Calculated properties

Calculations on tetragonal Cs₂O₈IBr (I-4m2) with sX-LDA (remark: doubtful: the cell and its end members may not have kept one structure) yield a ΔH_mix relative to CsO₄Br (I41/amd) and CsO₄I (I41/amd) of 1.127 meV/atom.